First-principles data

According to RPBE//r²SCAN+rVV10, the initially bare anatase TiO2(101) surface at an adsorbed HF coverage of 1.7 nm⁻² (surface unit cell of 1.16 nm²) has a shift of the vacuum level from the unmodified surface (against the potential deep in the slab) of 0.10 eV.
According to r²SCAN+rVV10, HBr-dosed m-ZrO2(-111), initially clean, at an uptake of 1.5 HBr nm⁻² (surface unit cell of 1.33 nm²) has a shift of the vacuum level from the unmodified surface (against the potential deep in the slab) of 0.31 eV.
At the r²SCAN+rVV10 level, initially bare AlN(10-10), after adsorbing 8.6 H per nm² (0.93 nm² cell) shows a shift of the vacuum level from the unmodified surface (against the potential deep in the slab) of 0.80 eV.
At the HSE06//r²SCAN+rVV10 level, hydroxylated bixbyite Y2O3(111), with 3.1 bridging OH per nm², after adsorbing 1.0 HF per nm² (1.94 nm² cell) shows a shift of the vacuum level from the unmodified surface (against the potential deep in the slab) of -0.07 eV.
At the HSE06//r²SCAN+rVV10 level, a rearranged form of amorphous SiO2 with OH, after adsorbing 1.4 HF per nm² (1.45 nm² cell) (remark: a rebuilt layer, which a real surface needn't reach; one patch of a glass that a learned potential made) shows a shift of the vacuum level from the unmodified surface (against the potential deep in the slab) of 0.24 eV.
At the rev-vdW-DF2//r²SCAN+rVV10 level, Si0.5Ge0.5(100)-(2×1), one H per dimer atom, with 0.8 HCl nm⁻² adsorbed (surface unit cell of 1.23 nm²) (remark: a rebuilt layer, which a real surface needn't reach; one random arrangement of the alloy; r2SCAN+rVV10 missed its lab check on level shifts) shows a shift of the vacuum level from the unmodified surface (against the potential deep in the slab) of 0.18 eV.
At the rev-vdW-DF2//r²SCAN+rVV10 level, Cl-passivated Si(111) slab, one Cl per top Si atom, with 10.4 Cl per square nanometre adsorbed on it (surface unit cell of 1.15 nm²) (remark: a rebuilt layer, which a real surface needn't reach; r2SCAN+rVV10 missed its lab check on level shifts) shows a shift of the vacuum level from the unmodified surface (against the potential deep in the slab) of 0.19 eV.
At the rev-vdW-DF2//r²SCAN+rVV10 level, hydroxylated m-HfO2 (-111) surface, terminal OH density 2.3 nm⁻² and bridging OH density 2.3 nm⁻², following replacement of 1.5 OH nm⁻² by Cl (surface unit cell of 1.31 nm²) shows a shift of the vacuum level from the unmodified surface (against the potential deep in the slab) of 0.09 eV.
According to r²SCAN+rVV10, F-covered GaN(10-10) at a coverage of 18.3 F atoms/nm², starting from the clean surface (surface unit cell of 0.99 nm²) (remark: a rebuilt layer, which a real surface needn't reach) has a shift of the vacuum level from the unmodified surface (against the potential deep in the slab) of 2.71 eV.
According to HSE06//r²SCAN+rVV10, a rearranged form of amorphous InGaZnO4 with OH, after replacing 6.9 OH per nm² by Br (1.16 nm² cell) (remark: a rebuilt layer, which a real surface needn't reach; one patch of a glass that a learned potential made) has a shift of the vacuum level from the unmodified surface (against the potential deep in the slab) of 1.27 eV.
According to RPBE//r²SCAN+rVV10, the HBr/wz-ZnO(10-10) adsorption system (6.0 molecules nm⁻², initially bare surface) (surface unit cell of 1.34 nm²) (remark: a rebuilt layer, which a real surface needn't reach) has a shift of the vacuum level from the unmodified surface (against the potential deep in the slab) of 1.51 eV.
According to rev-vdW-DF2//r²SCAN+rVV10, a rearranged form of amorphous Si3N4 with NH2 and NH, after replacing 1.7 NH2 per nm² by Br (1.16 nm² cell) (remark: one patch of a glass that a learned potential made) has a shift of the vacuum level from the unmodified surface (against the potential deep in the slab) of 0.58 eV.
According to rev-vdW-DF2//r²SCAN+rVV10, 4H-SiC(0001), with one H on each top Si atom, after adsorbing 8.1 H per nm² (0.98 nm² cell) (remark: a rebuilt layer, which a real surface needn't reach; on the hexagonally stacked one of this polytype's two terraces; r2SCAN+rVV10 missed its lab check on level shifts) has a shift of the vacuum level from the unmodified surface (against the potential deep in the slab) of -0.42 eV.
According to r²SCAN+rVV10, initially bare MgO(100), after replacing 2.8 O per nm² by 2 F each (1.41 nm² cell) (remark: a rebuilt layer, which a real surface needn't reach) has a shift of the vacuum level from the unmodified surface (against the potential deep in the slab) of 0.93 eV.
According to HSE06//r²SCAN+rVV10, a rearranged form of fluorinated β-Ga2O3(010), with terminal F and bridging F, after replacing 2.9 O per nm² by 2 F each (surface unit cell of 1.37 nm²) (remark: a rebuilt layer, which a real surface needn't reach) has a shift of the vacuum level from the unmodified surface (against the potential deep in the slab) of -0.06 eV.
At the RPBE//r²SCAN+rVV10 level, initially bare InP(110), after adsorbing 2.7 H per nm² (1.47 nm² cell) (remark: r2SCAN+rVV10 missed its lab check on level shifts) shows a shift of the vacuum level from the unmodified surface (against the potential deep in the slab) of -0.05 eV.